Simulation summary

PET-OMAD-S (machine-learned potential) run on tetragonal BiNbO4 in I4_1/amd finished: lowest ω_opt(Γ) (< 0 if imaginary) = 42.98 cm⁻¹
PET-OMat-S (machine-learned potential) run on triclinic GaInLi2SeTe3 in P1, external pressure of 6 GPa finished: lowest ω_opt(Γ) (< 0 if imaginary) = 32.46 cm⁻¹
GGA-PBEsol run on rhombohedral Sc2SiTe in R-3m, -1% (10-10) biaxial strain finished: lowest ω_opt(Γ) (< 0 if imaginary) = 149.6 cm⁻¹
r²SCAN run on tetragonal Sc4Y in I4/mmm finished: lowest ω_opt(Γ) (< 0 if imaginary) = 72.52 cm⁻¹
GGA-PBEsol run on trigonal AlGaIn2P4 in P3m1 finished: lowest ω_opt(Γ) (< 0 if imaginary) = 46.07 cm⁻¹
PET-MAD-S 1.6 (machine-learned potential) run on trigonal Al2AsGa2Sb3 in P3m1, +1% (11-20) biaxial strain finished: lowest ω_opt(Γ) (< 0 if imaginary) = 42.57 cm⁻¹
GGA-PBEsol run on rhombohedral As2Ga5N3 in R3m, -1% (10-10) biaxial strain finished: lowest ω_opt(Γ) (< 0 if imaginary) = 40.88 cm⁻¹
r²SCAN run on monoclinic SSeSn2 in C2/m finished: lowest ω_opt(Γ) (< 0 if imaginary) = -73.14 cm⁻¹